DFT results

| Crystal | Space group | Theory | Result |
|---|---|---|---|
| Zr<sub>4</sub>AuGeC<sub>2</sub> | P-6m2 | r²SCAN | electron occupation of the 4d subshell per zirconium atom 2.9; electron occupation of the 5d subshell per gold atom 9.6; DOS-weighted average of E − E<sub>F</sub> over occupied Au 5d states -4.81 eV; electron occupation of the 4s subshell per germanium atom 1.5; DOS-weighted average of E − E<sub>F</sub> over occupied Ge 4s states -8.54 eV; electron occupation of the 4p subshell per germanium atom 2.8 |
| EuCoAs2 | Cmcm | r²SCAN | electron occupation of the 5d subshell per europium atom 1.9; electron occupation of the 4f subshell per europium atom 6.8; DOS-weighted average of E − E<sub>F</sub> over occupied Eu 4f states -0.44 eV; electron occupation of the 3d subshell per cobalt atom 7.9; DOS-weighted average of E − E<sub>F</sub> over occupied Co 3d states -1.83 eV; electron occupation of the 4s subshell per arsenic atom 1.6 |
| Ba<sub>7</sub>Bi(BO<sub>3</sub>)<sub>6</sub> | R-3 | r²SCAN | electron occupation of the 2p subshell per boron atom 1.1; band center ε_2p − E<sub>VBM</sub> of occupied B states -4.38 eV; electron occupation of the 2p subshell per oxygen atom 5.1; band center ε_2p − E<sub>VBM</sub> of occupied O states -2.86 eV |
| Ti12GaAl3 | Pmmm | r²SCAN | electron occupation of the 3p subshell per aluminum atom 2.7; DOS-weighted average of E − E<sub>F</sub> over occupied Al 3p states -2.32 eV |
| Y<sub>5</sub>Ru<sub>2</sub>Pt | I4/mcm | r²SCAN | electron occupation of the 4d subshell per yttrium atom 2.0; DOS-weighted average of E − E<sub>F</sub> over occupied Y 4d states -1.94 eV; electron occupation of the 4d subshell per ruthenium atom 7.6; DOS-weighted average of E − E<sub>F</sub> over occupied Ru 4d states -1.99 eV; electron occupation of the 5d subshell per platinum atom 9.0; DOS-weighted average of E − E<sub>F</sub> over occupied Pt 5d states -3.33 eV |
| IrPd<sub>2</sub>In<sub>4</sub> | I4/mmm | r²SCAN | electron occupation of the 5p subshell per indium atom 2.0; DOS-weighted average of E − E<sub>F</sub> over occupied In 5p states -3.96 eV |
| Ga3AlN4 | P-43m | r²SCAN | electron occupation of the 2p subshell per nitrogen atom 4.3; band center ε_2p − E<sub>VBM</sub> of occupied N states -2.61 eV |
| Sr<sub>8</sub>PdZn<sub>2</sub> | C2/m | r2SCAN+rVV10 | electron occupation of the 4d subshell per palladium atom 9.7; DOS-weighted average of E − E<sub>F</sub> over occupied Pd 4d states -3.16 eV; electron occupation of the 3d subshell per zinc atom 10; DOS-weighted average of E − E<sub>F</sub> over occupied Zn 3d states -7.41 eV |
| YIn2SnSe4 | P2/m | r2SCAN+rVV10 | electron occupation of the 4d subshell per yttrium atom 1.8; electron occupation of the 5s subshell per indium atom 1.7; DOS-weighted average of E − E<sub>F</sub> over occupied In 5s states -3.54 eV; electron occupation of the 5p subshell per indium atom 1.2; electron occupation of the 5s subshell per tin atom 1.9; DOS-weighted average of E − E<sub>F</sub> over occupied Sn 5s states -6.08 eV |
| TaNi<sub>6</sub>Zn<sub>5</sub> | Cmmm | r²SCAN | electron occupation of the 5d subshell per tantalum atom 4.4; DOS-weighted average of E − E<sub>F</sub> over occupied Ta 5d states -3.43 eV; electron occupation of the 3d subshell per nickel atom 9.0; DOS-weighted average of E − E<sub>F</sub> over occupied Ni 3d states -2.18 eV; electron occupation of the 3d subshell per zinc atom 10; DOS-weighted average of E − E<sub>F</sub> over occupied Zn 3d states -7.61 eV |
| Zr<sub>2</sub>Ni<sub>2</sub>Pd | P4/mbm | r²SCAN | electron occupation of the 4d subshell per zirconium atom 3.1; DOS-weighted average of E − E<sub>F</sub> over occupied Zr 4d states -2.49 eV; electron occupation of the 3d subshell per nickel atom 8.8; DOS-weighted average of E − E<sub>F</sub> over occupied Ni 3d states -2.30 eV; electron occupation of the 4d subshell per palladium atom 9.2; DOS-weighted average of E − E<sub>F</sub> over occupied Pd 4d states -3.24 eV |
| Sc4W2In3C3 | C2/c | r²SCAN | electron occupation of the 5p subshell per indium atom 2.3; DOS-weighted average of E − E<sub>F</sub> over occupied In 5p states -2.74 eV; electron occupation of the 2p subshell per carbon atom 3.3; DOS-weighted average of E − E<sub>F</sub> over occupied C 2p states -3.78 eV |
| Bi<sub>6</sub>WO<sub>12</sub> | R-3 | r²SCAN | electron occupation of the 2p subshell per oxygen atom 5.0; band center ε_2p − E<sub>VBM</sub> of occupied O states -2.60 eV |
| Y<sub>5</sub>Ga<sub>3</sub> | C2/m | r²SCAN | electron occupation of the 4d subshell per yttrium atom 1.9; DOS-weighted average of E − E<sub>F</sub> over occupied Y 4d states -1.33 eV; electron occupation of the 4s subshell per gallium atom 1.2; DOS-weighted average of E − E<sub>F</sub> over occupied Ga 4s states -5.97 eV; electron occupation of the 4p subshell per gallium atom 2.6; DOS-weighted average of E − E<sub>F</sub> over occupied Ga 4p states -1.37 eV |
| C<sub>6</sub>H<sub>6</sub>AgNO<sub>3</sub>S | P2<sub>1</sub>/c | r2SCAN+rVV10 | electron occupation of the 2p subshell per nitrogen atom 4.1; band center ε_2p − E<sub>VBM</sub> of occupied N states -6.10 eV; electron occupation of the 1s subshell per hydrogen atom 0.6; band center ε_1s − E<sub>VBM</sub> of occupied H states -6.56 eV; electron occupation of the 3p subshell per sulfur atom 1.5; band center ε_3p − E<sub>VBM</sub> of occupied S states -7.42 eV |
| YCu<sub>6</sub>Ga<sub>4</sub> | P-6m2 | r²SCAN | electron occupation of the 4p subshell per gallium atom 2.6; DOS-weighted average of E − E<sub>F</sub> over occupied Ga 4p states -3.42 eV |